Calculated properties

r2SCAN run on C15 Al₂La finished: unit cell dimension a = 8.132 Å [observed: a = 8.13 Å (MgCu2 type)]
r2SCAN run on Rh₅Ru₄ [No. 139], substitutional Pd on the Rh site (next to 8 Rh and 4 Ru), substituted fraction x = 1/15 finished: unit cell dimension a = 8.057 Å, unit-cell parameter c = 3.793 Å, average distance from the dopant site to its 12 nearest neighbors = 2.729 Å, ΔV_atom/V_atom = 0.329 %